G0W0 from r2SCAN run on NaVO₂(OH)₂ (space group #43) finished: computed G0W0+SOC direct band gap = 6.66 eV, smallest vertical gap minus band gap by single-shot GW including spin-orbit effects = 0.00 eV
r²SCAN run on Lu4SeS4 (space group I4/m) finished: ΔHf = -2.2 eV/atom
r2SCAN+rVV10 with independent particles and HSE06's gap, at 589 nm run on KInZrBr₆ (space group #146) finished: refractive-index anisotropy Δn at 589 nm (when below the direct energy gap) = 0.073, n at 589 nm (for ħω < direct Eg) = 2.20
r²SCAN run on In₃AsTe₂Br₂ (space group #156) finished: density = 4.85 g/cc, formation energy ΔEcp relative to the most competing phases = 20 meV per atom, cohesive energy per atom = 2.78 eV/atom
r²SCAN run on ScMg₇ (space group #229) finished: lowest Γ-point optical vibrational wavenumber = -12 cm⁻¹, highest Γ-point phonon frequency without LO–TO splitting = 264 cm⁻¹
PBEsol, quasi-harmonic to first order run on TaPdPt₂ (space group #11) finished: PBEsol mean coefficient of linear thermal expansion (CLTE) between 300 and 1000 K = 7.9 ppm/K, orientationally averaged linear TEC α at T = 300 K (GGA-PBEsol) = 7.7 ppm/K, average Grüneisen parameter at 300 K (PBEsol) = 2.39, αV BT (300 K, PBEsol) = 6.31 MPa/K
HSE06 run on CsRbPd₂Te₄ (space group #13) finished: computed E_gap = 1.1 eV
r²SCAN run on RbMnSb (space group #129) finished: average electron effective mass = 0.89 m0